F-43m CdSe(110) on R-3m RbHoSe2(10-14) was studied in r2SCAN+rVV10, where its work of separation equals 0.540 J/m², its shortest distance across equals 2.71 Å and its interface dipole equals 1.29 eV.
Within r2SCAN+rVV10, hexagonal Mg(0001)/tetragonal Mn2Au(110) is found to have a work of separation of 2.03 J/m², a shortest distance across of 2.62 Å and a contact potential of -0.829 eV.
rock-salt KF(100) on top of orthorhombic Ta3N5(110) was studied in r2SCAN+rVV10 with HSE06 band edges, where its valence offset (film less substrate) equals -4.11 eV and its conduction offset (film less substrate) equals 2.05 eV.
Within r2SCAN, a (211) slab of In2P4SnZn in I-42m, no. 121 is found to have a surface energy of 0.83 J/m².
CdSe(000-1) with an Er3Si5 overlayer was studied in r2SCAN, where its interface energy equals -1.14 J/m².
corundum (aluminum oxide) was studied in r2SCAN, where its energy given off on taking up solid Ni equals 0.00 eV per Ni atom and its mass that the first step takes up as Ni equals 0.0 %.
rutile IrO2(100)/trigonal CaMg2N2(0001) was studied in r2SCAN+rVV10 with HSE06 band edges (remark: this method failed a lab check: a barrier's change between two metals on one substrate), where its electron barrier equals 1.43 eV and its hole barrier equals 1.87 eV.
Within r2SCAN+rVV10 with HSE06 band edges, rock-salt MgO(100) on top of orthorhombic In4Se3(010) is found to have a valence offset (film less substrate) of -2.10 eV and a conduction offset (film less substrate) of 3.97 eV.
rhombohedral RbYS2(11-20)/tetragonal Bi2O2Se(101) was studied in r2SCAN+rVV10, where its work of separation equals 0.723 J/m², its shortest distance across equals 2.23 Å and its interface dipole equals 0.444 eV.
hexagonal WC(10-10)/orthorhombic NiSi(111) was studied in r2SCAN+rVV10, where its work of separation equals 3.72 J/m², its shortest distance across equals 1.85 Å and its contact potential equals 0.914 eV.
cubic NaBr(100)/tetragonal BaZrN2(001) was studied in r2SCAN+rVV10, where its work of separation equals 0.650 J/m², its shortest distance across equals 2.81 Å and its interface dipole equals 1.81 eV.
Within LDA, Nb2CS MAX phase in P63/mmc is found to have a formation energy of -0.96 eV per atom.